Calculated properties

HSEsol predicts that PtNiSi [P3m1] (+2.4% uniaxial strain along [1-100]) has a DOS near EF (about ±0.2 eV) of 0.302 states/eV per atom, a total energy per atom referenced to zero strain of 3.149 meV atom⁻¹ and a tension-positive uniaxial stress of 2.871 GPa.
SOGGA gives NbSnSSe3 [#156] a DOS near EF (about ±0.2 eV) of 0.609 states/eV per atom.
rVV10 predicts that CuTe2S [#8] has a DOS near EF (about ±0.2 eV) of 0.300 states/eV per atom and a mean magnitude of the group velocity on the Fermi surface of 6.461 10⁵ m/s.
HSE06 hybrid DFT gives Fe6ZnSi [#123] a DOS near EF (about ±0.2 eV) of 0.329 states/eV per atom, a spin polarization near EF of -29.21 % and a largest local magnetic moment (spin contribution) of 3.032 μ_B.